According to ωB97M-V with measured sublimation enthalpies, the reaction Mo(N(CH3)2)4(g) + 20/3 O3(g) → Mo(s) + 8 CO2(g) + 12 H2(g) + 4 NO(g) (remark: this method missed its lab check) has a ΔH_r at 298 K of -41.54 eV.